First-principles data

| crystal | system | theory | result |
|---|---|---|---|
| 4H-silicon carbide | C–O defect pair (C_Si–O_C), 4H polytype, charge +1, spin 1/2, on the hexagonal site of C and the quasi-cubic site of Si, about Cs symmetry, nucleus: C with 1 C at 1.56 Å and 3 Si at 1.91 to 1.95 Å, 1.56 Å from the atom with the most spin, mean of 3 alike | DD-PBE0 on HSE06 geometries | ¹³C Fermi contact term a -19.6 MHz; dipolar ¹³C hyperfine coupling constant T (A∥ = a_iso + 2T) 2.22 MHz; site spin magnetisation (Voronoi-cell integration) 0.022 electrons |
| cubic diamond (carbon) | Al–O defect pair (Al_C–O_C), charge -2, spin 1/2, about C1 symmetry, nucleus: C with 4 C at 1.53 to 1.55 Å, 2.31 Å from the atom with the most spin | HSE06 | ¹³C Fermi contact term a 58.3 MHz; dipolar ¹³C hyperfine coupling constant T (A∥ = a_iso + 2T) 4.84 MHz; site spin magnetisation (Voronoi-cell integration) 0.046 electrons; Ns↑ − Ns↓ in the atom's PAW sphere 0.008 electrons; atomic p spin population ρp (PAW sphere) 0.023 electrons |